Simulation summary

1. CSi3 (space group P3m1), (11-20) surface plane, 8.4 Å thin film: Tersoff (force field) E_surf 0.83 J/m²
2. stage-1 LiC6, neutral N in an interstitial position (N_i), in the lithium-rich limit, using a cell of 42 atoms: r²SCAN ΔEf 5.20 eV
3. intermetallic TiAu4 (space group I4/m): GGA-PBEsol formation energy per atom -0.33 eV per atom
4. intermetallic Mo6PtAl (space group Pm-3), neutral Pt-on-Al antisite defect (Pt_Al), 32-atom supercell, referenced to the pure elements: PET-OMat-S (machine-learned potential) ΔEf 0.89 eV